Formula, Case, Functional, Remark, "Fermi level, counted upwards from the conduction band minimum, at which the ion takes two electrons and parts into a neutral O vacancy and a distant ion (charge +1) [eV]"
substitutional Cl at the O site in amorphous InGaZnO4 quenched at 270 K/ps, "O site with Ga–O = 1.82 Å and In–O = 2.14, 2.32 Å before defect formation", HSE06 hybrid DFT, a learned potential made the glass; not checked against measurements; one site in one model; includes a lasting rearrangement of the glass, 0.42